clean Si(100)-p(2×2) with buckled dimers, surface Si atom (bonded to 3 Si, and to Mg of the adsorbate; level with the adsorbate-free surface's top heavy atom; one of 2 alike) beside intact adsorbed MgCp2, adsorbate coverage of 0.85 per nm²
functional: HSE06 ΔSCF on r2SCAN+rVV10 geometries
remark: its lab check passed, but had no case like this; partly dissociated, with a bond stretched by over 18%
Si 2p3/2 XPS peak position on a binding-energy scale zeroed at the adsorbate-free surface's vacuum level and calibrated with one measured line: 103.89 eV
Si 2p3/2 core-level shift with respect to the substrate line: -0.40 eV

CH<sub>3</sub>-terminated amorphous SiO<sub>2</sub> (4.1 Si-CH<sub>3</sub> nm⁻²), surface Si atom (bonded to 2 O and C, and to C of the adsorbate; 1.8 Å below the adsorbate-free surface's top heavy atom) beside reacted GaMe3 (split into C2H6Ga (on O) and CH3 (on Si)), adsorbate coverage of 0.69 per nm²
functional: r2SCAN ΔSCF on r2SCAN+rVV10 geometries
remark: its lab check passed, but had no case like this; one small patch, and a learned potential made the glass; other products may be lower
Si 2p3/2 XPS peak position on a binding-energy scale zeroed at the adsorbate-free surface's vacuum level and calibrated with one measured line: 106.82 eV
Si 2p3/2 core-level shift with respect to the substrate line: -1.27 eV
initial-state contribution to the Si 2p3/2 core-level shift relative to the substrate peak: -1.01 eV
final-state relaxation term in BE(Si 2p3/2) − BE(substrate Si 2p3/2): -0.26 eV